DFT results

Sr5Pb3O8 (space group Imm2, #44)
functional: r²SCAN+rVV10
me*: 0.77 m₀

hafnium disulfide (space group R-3m, #166), free-standing 2D crystal, 2 layers
functional: HSEsol
me*: 0.41 m₀

GaAl4PSb4 (space group Imm2, #44)
functional: DFT-PBEsol
me*: 0.11 m₀

CsRbK2Na4Se4 (space group I4mm, #107)
functional: DFT-PBEsol
me*: 0.24 m₀

BaSr3Po4 (space group Pm-3m, #221)
functional: DFT-PBEsol
me*: 0.33 m₀

Ag2SnS2Te (space group Cmc2_1, #36)
functional: GAM
me*: 0.12 m₀

Na2PdH6 (space group Fm-3m, #225)
functional: DFT (r2SCAN)
me*: 0.43 m₀

Cd4HgSeTe4 (space group I-4, #82)
functional: TASK
me*: 0.11 m₀

NH4At (space group P-43m)
functional: SG4
me*: 0.22 m₀

Sr5S4Se (space group C2/m)
functional: DFT-PBEsol
remark: doubtful
me*: 0.39 m₀

SnGeO3 (space group P2_1/c, #14), free-standing 2D crystal, 1 layer
functional: vdW-DF3-opt2
me*: 0.69 m₀

SnHg3S4 (space group I-42m, #121)
functional: optB88-vdW
me*: 0.30 m₀

Ca4HfPtO8 (space group P2/m, #10)
functional: DFT (r2SCAN)
me*: 1.33 m₀

Bi8SeS5Te6 (space group Pm)
functional: rev-vdW-DF2
remark: doubtful: the gap is so narrow that the bands may be inverted
me*: 0.15 m₀

W4SeS7 (space group Cm)
functional: rev-vdW-DF2
remark: doubtful
me*: 0.52 m₀

Fr4K2I3Cl3 (space group P-3m1, #164)
functional: SG4
me*: 0.36 m₀

HfMoO4 (space group I4_1/amd, #141)
functional: N12
me*: 0.95 m₀

Ga2SnI6 (space group R3, #146)
functional: HSE06+D3
me*: 0.51 m₀

Ba2Sn3O8 (space group C2/m, #12)
functional: DFT (r2SCAN)
me*: 0.38 m₀

LaLu3Al4O12 (space group Im-3m)
functional: AM05
me*: 0.47 m₀

FrLi2As (space group Pmmn, #59)
functional: r²SCAN+D3(BJ)+SOC
me*: 0.19 m₀

SrNiTeO6 (space group P312, #149)
functional: LDA+U+SOC
me*: 2.14 m₀

CaPb2Br6 (space group C2/m)
functional: hybrid DFT (HSE06)
me*: 0.53 m₀

Cd4Te2SSe (space group Cm, #8)
functional: DFT (r2SCAN)
me*: 0.10 m₀

Ag2WSe4 (space group I-42m, #121)
functional: DFT (LDA)
me*: 1.16 m₀

Pb5S3Se2 (space group C2/m)
functional: DFT (r2SCAN)
remark: doubtful
me*: 0.16 m₀

Al3PAs2 (space group P6_3mc, #186)
functional: hybrid DFT (HSE06)
me*: 0.35 m₀

CsK2OCl (space group P4/mbm, #127)
functional: r²SCAN-L
me*: 0.42 m₀

K3ScH4F2 (space group P-1, #2)
functional: hybrid DFT (HSE06)
me*: 1.11 m₀

KTlCdSnTe4 (space group I222)
functional: r²SCAN+SOC
me*: 0.31 m₀

InSiS3 (space group C2/m, #12), free-standing 2D crystal, 2 layers
functional: rev-vdW-DF2
me*: 0.56 m₀

Hf3TiS3Se5 (space group Pm, #6), free-standing 2D crystal, 2 layers
functional: r²SCAN+D3(BJ)
me*: 0.41 m₀